DFT results

According to vdW-DF-cx, trigonal PdCsO$_{6}$Br [P312] (ε$_{biax}$ = +2.25% in the (11$\bar{2}$0) plane) has a calculated band-gap energy of 1.09 eV. At the r2SCAN0 level, orthorhombic FeC$_{4}$O$_{4}$ [Ibam] (+2% strain applied along the [100] axis) shows a calculated band-gap energy of 4.21 eV. At the optB86b-vdW level, V2CoGa [Immm] (+2.25% shear strain between [001] and [010]) shows a calculated band-gap energy of 0.00 eV. According to GW (G0W0 from r2SCAN), HfSnPtS6 [P3m1] has a calculated band-gap energy of 1.63 eV. At the HSEsol level, hexagonal Hg$_{3}$Pt$_{2}$Y$_{3}$ [P$\bar{6}$2m] shows a calculated band-gap energy of 0.00 eV. At the RS-DDH level, monoclinic SnCaCl$_{4}$ [C2/m] ((100)-plane biaxial strain: +3.6%, cell clamped out of plane) shows a calculated band-gap energy of 4.77 eV. At the HSE06@PBE level, a sheet of Sn2SSe shows a calculated band-gap energy of 1.41 eV. According to HSE06, monoclinic Mg$_{3}$Zn$_{3}$Se$_{2}$Te$_{4}$ [Cm] (at the lattice parameters of Cd$_{3}$Mg$_{3}$Se$_{2}$Te$_{4}$) has a calculated band-gap energy of 2.04 eV.